formula & symmetry & case & functional & remark & formation energy from the elements [eV atom⁻¹] \\
\hline
monoclinic MoTiN & P21/c & - & PET-OMAD-S (machine-learned potential) & - & -1.01 \\
Ba2LaSbO6 & R-3 & - & WC & doubtful: it includes the strain energy of another functional's geometry & -2.68 \\
monoclinic Pt3NiGe2Si2 & Pm & - & vdW-DF-cx & - & -0.50 \\
rhombohedral dicalcium nitride & R-3m & - & PET-MAD-S 1.6 (machine-learned potential) & - & -0.90 \\
Ta3Se2S4 & - & 2D sheet & DFT-r2SCAN & doubtful: it includes the strain energy of another functional's geometry & -1.12 \\
TiNbGe4 & F222 & - & PET-OMAD-S (machine-learned potential) & - & -0.49 \\
InGa3Al2P6 & R3 & - & PET-MAD-S 1.6+D3(BJ) (machine-learned potential) & - & -0.54 \\
V2WCo9 & R3m & - & DFT-PBE & - & -0.14 \\
tetragonal NiTiGe & P4/nmm & - & MACE-MPA-0 (machine-learned potential) & - & -0.61 \\
orthorhombic YCsOS & Pmm2 & - & DFT-PBE & - & -2.05 \\
rhombohedral PZT 50/50 & R3m & - & RPBE & - & -2.31 \\
monoclinic GaInAg2O4 & C2/m & - & vdW-DF & doubtful: it includes the strain energy of another functional's geometry & -1.15 \\
orthorhombic MnVRbO6 & Imma & - & DFT (LDA) & - & -2.04 \\
trigonal AlGa4ScN6 & P3m1 & - & DFT (LDA) & doubtful: it includes the strain energy of another functional's geometry & -1.12 \\
tetragonal PbHfSr2O6 & P4/mmm & - & DFT-PBEsol & - & -2.59 \\
tetragonal ordered Sn0.5Ge0.5O & P4/nmm & - & MACE-MPA-0 (machine-learned potential) & doubtful: it includes the strain energy of another functional's geometry & -1.23 \\